hybrid DFT (HSE06) run on Cu2 Ge1 Hg1 S2 Te2 (space group Fmm2) (remark: without LO-TO splitting) finished: top zone-centre optical mode = 339 1/cm